Simulation summary

Q: What does ωB97M-V/C-PCM//B3LYP-D4 give for aqueous-phase scission of the aluminum–antimony bond in Al(OH)2(H2O)-SbH2 (a molecular model for AlSb) by H3PO4 (explicit solvation by 3 further H2O, 1 mol dm⁻³ etchant, mechanism in which the metal first coordinates the new ligand) (remark: this method missed its lab check; includes the metal's uptake of water; the metal may hold too few waters)?
A: The Gibbs energy of the reactant complex relative to the separated reactants (25 °C) is -18.9 kJ/mol, the Gibbs energy of the first transition state relative to the separated reactants (Al-O forms, 25 °C) is 12.4 kJ/mol, the Gibbs energy of the first intermediate relative to the separated reactants (with the bond whole and a new group other than water on the metal, 25 °C) is -53.7 kJ/mol, the Gibbs energy of the second transition state relative to the separated reactants (Al-Sb breaks, 25 °C) is -12.4 kJ/mol, the Gibbs energy of the second intermediate relative to the separated reactants (with the bond broken and a new group other than water on the metal, 25 °C) is -16.0 kJ/mol and the Gibbs energy of the third transition state relative to the separated reactants (H transfer, 25 °C) is -14.6 kJ/mol.

Q: What does r2SCAN-D4/SMD//B3LYP-D4 give for the aqueous cleavage of the Sn-O bond of Sn(CH3)(OH)2-OSn(OH)2CH3 (a cluster model of a tin-oxo resist) by OH⁻ (extra explicit H2O: 3, etchant: 1 mol/L, reaction type: hydrolysis) (remark: this method missed its lab check; includes the metal's uptake of water; the metal may hold too few waters; forms with a further bridge, which can be much lower, were left out)?
A: The Gibbs energy of the reactant complex relative to the separated reactants (25 °C) is -63.6 kJ/mol and the Gibbs energy of the product complex relative to the separated reactants (25 °C) is -41.1 kJ/mol.

Q: What does ωB97M-V/SMD//B3LYP-D4 give for Si(GeH3)2(SiH3)-H + HF2⁻ (aqueous Si-H cleavage, SiGe cluster model) (extra explicit waters: 3, etchant: 1 M, mechanism: associative) (remark: this method missed its lab check)?
A: The Gibbs energy of the reactant complex relative to the separated reactants (25 °C) is 31.1 kJ/mol, the Gibbs energy of the first transition state relative to the separated reactants (Si-F forms and 2 H transfers, 25 °C) is 65.4 kJ/mol, the Gibbs energy of the intermediate relative to the separated reactants (adduct, 25 °C) is 59.9 kJ/mol, the Gibbs energy of the second transition state relative to the separated reactants (Si-H breaks and H transfer, 25 °C) is 86.6 kJ/mol and the Gibbs energy of the product complex relative to the separated reactants (25 °C) is -37.6 kJ/mol.

Task: estimate the ωB97M-V/C-PCM//B3LYP-D4 result for F⁻-induced Si–N bond scission in Si(NH2)2(OH)-NH2 (a cluster representing silicon nitride) in water (extra explicit waters: 3, etchant: 1 M, mechanism: associative) (remark: this method missed its lab check).
Answer: Gibbs energy of the reactant complex relative to the separated reactants (25 °C) 20.8 kJ/mol, Gibbs energy of the first transition state relative to the separated reactants (Si-F forms, 25 °C) 64.8 kJ/mol, Gibbs energy of the first intermediate relative to the separated reactants (adduct, 25 °C) 42.5 kJ/mol, Gibbs energy of the second transition state relative to the separated reactants (H transfer, 25 °C) 45.7 kJ/mol, Gibbs energy of the second intermediate relative to the separated reactants (adduct, 25 °C) 37.0 kJ/mol and Gibbs energy of the third transition state relative to the separated reactants (Si-N breaks and H transfer, 25 °C) 35.5 kJ/mol

Q: What does ωB97M-V/SMD//B3LYP-D4 give for H3PO4-induced Si–Si bond scission in the silicon model cluster Si(SiH3)F2–SiH3 in the aqueous phase (extra explicit waters: 3, etchant: 1 M, mechanism: associative) (remark: this method missed its lab check)?
A: The Gibbs energy of the reactant complex relative to the separated reactants (25 °C) is 18.4 kJ/mol, the Gibbs energy of the intermediate relative to the separated reactants (adduct, 25 °C) is 30.8 kJ/mol, the Gibbs energy of the second transition state relative to the separated reactants (Si-Si breaks and 2 H transfers, 25 °C) is 96.8 kJ/mol and the Gibbs energy of the product complex relative to the separated reactants (25 °C) is -91.9 kJ/mol.

Q: What does ωB97M-V/SMD//B3LYP-D4 give for F⁻ attack on a Ge(GeH3)(SiH3)(OH)-SiH3 cluster representing SiGe with Ge–Si bond rupture in aqueous medium (extra explicit H2O: 3, etchant: 1 mol/L, pathway: direct, no adduct) (remark: this method missed its lab check)?
A: The Gibbs energy of the reactant complex relative to the separated reactants (25 °C) is 26.5 kJ/mol, the Gibbs energy of the intermediate relative to the separated reactants (with the bond broken and a new group on the center, 25 °C) is 135.3 kJ/mol, the Gibbs energy of the second transition state relative to the separated reactants (H transfer, 25 °C) is 139.9 kJ/mol and the Gibbs energy of the product complex relative to the separated reactants (25 °C) is 30.4 kJ/mol.

Q: What does PBE0-D3(BJ)/SMD//B3LYP-D4 give for the Si(NHSiH3)(NH2)2-NHSiH3 + H3PO4 reaction in water (Si–N bond breaking, silicon nitride cluster model) (extra explicit waters: 3, etchant: 1 M, mechanism: associative) (remark: this method missed its lab check)?
A: The Gibbs energy of the reactant complex relative to the separated reactants (25 °C) is -16.9 kJ/mol, the Gibbs energy of the first transition state relative to the separated reactants (Si-O forms, 25 °C) is 5.2 kJ/mol, the Gibbs energy of the first intermediate relative to the separated reactants (adduct, 25 °C) is -34.6 kJ/mol, the Gibbs energy of the second transition state relative to the separated reactants (2 H transfers, 25 °C) is -17.1 kJ/mol, the Gibbs energy of the second intermediate relative to the separated reactants (adduct, 25 °C) is -40.3 kJ/mol and the Gibbs energy of the third transition state relative to the separated reactants (Si-N breaks, 25 °C) is -25.1 kJ/mol.

Q: What does ωB97M-V/SMD//B3LYP-D4 give for aqueous-phase scission of the hafnium–oxygen bond in Hf(OH)3-OHf(OH)3 (a molecular model for HfO2) by HBr (via initial addition of the incoming ligand to the metal, 1 M etchant as a preformed complex, 3 added explicit waters) (remark: this method missed its lab check; includes the metal's uptake of water; the metal may hold too few waters; forms with a further bridge, which can be much lower, were left out)?
A: The Gibbs energy of the reactant complex relative to the separated reactants (25 °C) is -114.4 kJ/mol, the Gibbs energy of the first transition state relative to the separated reactants (Hf-Br forms, 25 °C) is -92.4 kJ/mol, the Gibbs energy of the intermediate relative to the separated reactants (with the bond whole and a new group other than water on the metal, 25 °C) is -136.5 kJ/mol, the Gibbs energy of the second transition state relative to the separated reactants (Hf-O breaks, 25 °C) is -77.8 kJ/mol and the Gibbs energy of the product complex relative to the separated reactants (25 °C) is -95.0 kJ/mol.

Task: estimate the ωB97M-V/C-PCM//B3LYP-D4 result for the aqueous cleavage of the B-F bond of [B(OH)2F-F]⁻ by water (helped by HF) (3 further explicit waters, etchant at 1 mol/L, dissociative path) (remark: this method missed its lab check).
Answer: Gibbs energy of the reactant complex relative to the separated reactants (25 °C) 7.6 kJ/mol, Gibbs energy of the first transition state relative to the separated reactants (B-F breaks and H transfer, 25 °C) 62.0 kJ/mol, Gibbs energy of the intermediate relative to the separated reactants (with the bond broken and nothing in its place, 25 °C) 29.7 kJ/mol, Gibbs energy of the second transition state relative to the separated reactants (B-O forms and H transfer, 25 °C) 42.3 kJ/mol and Gibbs energy of the product complex relative to the separated reactants (25 °C) 31.4 kJ/mol

Task: estimate the PBE0-D3(BJ)/SMD//B3LYP-D4 result for the aqueous cleavage of the Si-O bond of Si(C(CH3)3)(OH)2-OSiH3 (a cluster model of a low-k film or a silane's monolayer) by F⁻ (extra explicit waters: 3, etchant: 1 M, mechanism: associative) (remark: this method missed its lab check).
Answer: Gibbs energy of the reactant complex relative to the separated reactants (25 °C) 16.5 kJ/mol, Gibbs energy of the first transition state relative to the separated reactants (Si-F forms, 25 °C) 74.7 kJ/mol, Gibbs energy of the intermediate relative to the separated reactants (adduct, 25 °C) 58.8 kJ/mol, Gibbs energy of the second transition state relative to the separated reactants (Si-O breaks, 25 °C) 90.1 kJ/mol and Gibbs energy of the product complex relative to the separated reactants (25 °C) 29.9 kJ/mol

Q: What does ωB97M-V/C-PCM//B3LYP-D4 give for the aqueous cleavage of the Ga-O bond of GaF2(H2O)-OGa(OH)2(H2O) (a cluster model of Ga2O3) by H2O2 (keeping its O-O bond) (3 further explicit waters, etchant at 1 mol/L, a path on which the metal first binds the new group) (remark: this method missed its lab check; includes the metal's uptake of water; the metal may hold too few waters; forms with a further bridge, which can be much lower, were left out)?
A: The Gibbs energy of the reactant complex relative to the separated reactants (25 °C) is -24.2 kJ/mol, the Gibbs energy of the first transition state relative to the separated reactants (Ga-O forms, 25 °C) is -11.9 kJ/mol, the Gibbs energy of the intermediate relative to the separated reactants (with the bond whole and a new group other than water on the metal, 25 °C) is -22.0 kJ/mol, the Gibbs energy of the second transition state relative to the separated reactants (Ga-O breaks, 25 °C) is 30.2 kJ/mol and the Gibbs energy of the product complex relative to the separated reactants (25 °C) is 20.4 kJ/mol.

Q: What does LC-ωPBE-D3(BJ)/SMD//B3LYP-D4 give for the aqueous cleavage of the Si-O bond of Si(OH)2F-OH by HF2⁻ (3 further explicit waters, etchant at 1 mol/L, associative path) (remark: this method missed its lab check)?
A: The Gibbs energy of the reactant complex relative to the separated reactants (25 °C) is 7.9 kJ/mol, the Gibbs energy of the first transition state relative to the separated reactants (Si-F forms and H transfer, 25 °C) is 36.0 kJ/mol, the Gibbs energy of the first intermediate relative to the separated reactants (adduct, 25 °C) is 9.6 kJ/mol, the Gibbs energy of the second transition state relative to the separated reactants (2 H transfers, 25 °C) is 25.5 kJ/mol, the Gibbs energy of the second intermediate relative to the separated reactants (adduct, 25 °C) is 24.1 kJ/mol and the Gibbs energy of the third transition state relative to the separated reactants (Si-O breaks, 25 °C) is 34.3 kJ/mol.